Simulation summary

r²SCAN run on Si substituting for Ru at the Σ3 (112)[1-10] symmetric tilt grain boundary in RuAl with the CsCl structure, substituting on the most open Ru site, one solute atom per 0.87 nm² (remark: not checked against measurements; the host has moments that may be an artifact) finished: energy change on moving the solute from a substitutional site in bulk RuAl to the segregation site = -0.24 eV